First-principles data

Calculations on NbReSe4 (Pm) with r2SCAN yield a hole effective mass (harmonic mean over directions) of 1.019 m0.
With PBEsol, we obtain for CrInO4 (P-3m1) (at the lattice parameters of MoInO4) (remark: doubtful) a hole effective mass (harmonic mean over directions) of 4.421 m0.
With r2SCAN, we obtain for AlGaS2Se (Cmc2_1) a hole effective mass (harmonic mean over directions) of 0.816 m0.
Calculations on an ultrathin sheet of ordered MoS1.5Te0.5 with WC yield a hole effective mass (harmonic mean over directions) of 3.734 m0.
Calculations on HfZrMo4O16 (C2/m) (uniaxially strained by +3% along [100]) with r2SCAN (remark: doubtful) yield a hole effective mass (harmonic mean over directions) of 3.022 m0.
With r2SCAN, we obtain for ordered CdSe0.2Te0.8 (I-4m2) a hole effective mass (harmonic mean over directions) of 0.221 m0, a Voigt–Reuss–Hill shear modulus of 14.22 GPa, a Young's modulus (Voigt–Reuss–Hill average) of 38.36 GPa, a C11 of 65.81 GPa and a C12 of 25.04 GPa.
Calculations on C14H18Ag2Cl4N2 (C2/m) with TASK (remark: doubtful) yield a hole effective mass (harmonic mean over directions) of 7.124 m0.
With r2SCAN, we obtain for ScAsO4 (P21/c) a hole effective mass (harmonic mean over directions) of 2.069 m0, a Voigt–Reuss–Hill shear modulus of 120.8 GPa, a Young's modulus (Voigt–Reuss–Hill average) of 303.5 GPa, an isotropic Poisson ratio (VRH) of 0.256 and a longitudinal wave velocity of the polycrystalline aggregate of 8.687 km/s.
Calculations on C14H8O2 (P21/c) with LDA yield a hole effective mass (harmonic mean over directions) of 4.119 m0.
With PBEsol, we obtain for K2HgSnS4 (C2) (remark: doubtful) a hole effective mass (harmonic mean over directions) of 2.776 m0.
Calculations on C8H7NO2 (P2_1) with HSE06+D3(BJ) (remark: doubtful) yield a hole effective mass (harmonic mean over directions) of 2.076 m0.
Calculations on Na2Mg2AsP (P-4m2) with TPSS yield a hole effective mass (harmonic mean over directions) of 0.310 m0.
Calculations on C16H30Si2 (P-1) (pressurized to 0.5 GPa) with TASK yield a hole effective mass (harmonic mean over directions) of 2.754 m0.
With r2SCAN, we obtain for CdZn5SSe5 (P3m1) (uniaxially strained by -0.8% along [11-20]) a hole effective mass (harmonic mean over directions) of 0.376 m0, an E(ε) − E(0) of 0.381 meV per atom and a σ_uniaxial (tensile > 0) of -0.584 GPa.
With GLLB-SC, we obtain for Sr4AsBr5 (C2/m) a hole effective mass (harmonic mean over directions) of 0.991 m0.
With r2SCAN, we obtain for RbHg2AlTe4 (I222) a hole effective mass (harmonic mean over directions) of 0.965 m0, a Voigt–Reuss–Hill shear modulus of 8.20 GPa, a Young's modulus (Voigt–Reuss–Hill average) of 20.67 GPa, an isotropic Poisson ratio (VRH) of 0.260 and a longitudinal wave velocity of the polycrystalline aggregate of 2.130 km/s.
Calculations on C6H14O5 (C2) (pressurized to 3 GPa) with r2SCAN+D3(BJ) (remark: doubtful) yield a hole effective mass (harmonic mean over directions) of 1.965 m0.
Calculations on C2H12N12O4 (C2/c) (pressurized to 4 GPa) with LDA (remark: doubtful) yield a hole effective mass (harmonic mean over directions) of 6.393 m0.
With LDA, we obtain for SnGeSi3 (C2/m) a hole effective mass (harmonic mean over directions) of 0.132 m0.
Calculations on C7H5P (Pc) (at the lattice parameters of C7H5As) with rVV10 (remark: doubtful) yield a hole effective mass (harmonic mean over directions) of 2.985 m0.
With LDA, we obtain for C3H3BrN2O3 (P2_1/m) (remark: doubtful) a hole effective mass (harmonic mean over directions) of 2.835 m0.
With mBJ, we obtain for BaAgPTe4 (I-4) a hole effective mass (harmonic mean over directions) of 0.656 m0 and a median energy of optical excitations of 4.160 eV.
With r2SCAN+rVV10, we obtain for SnGe3Se3Te (Pm) a hole effective mass (harmonic mean over directions) of 0.384 m0.
With MVS, we obtain for Ca2Ta2O7 (Fd-3m) (-0.5% uniaxial strain along [110]) a hole effective mass (harmonic mean over directions) of 1.706 m0.